Calculated properties

Compound & Space group & Method & Result \\
\hline
Cu2CdSiSe2Te2 & C2 & LDA & enthalpy of formation -0.23 eV per atom \\
Mg2SeTe & P4/mmm & vdW-DF2 & directionally averaged hole effective mass (harmonic mean) 0.560 m_e; polycrystalline shear modulus in the Voigt-Reuss-Hill approximation 30.72 GPa; Young's modulus (Voigt–Reuss–Hill average) 74.74 GPa; elastic constant C11 88.81 GPa; elastic constant C12 15.09 GPa \\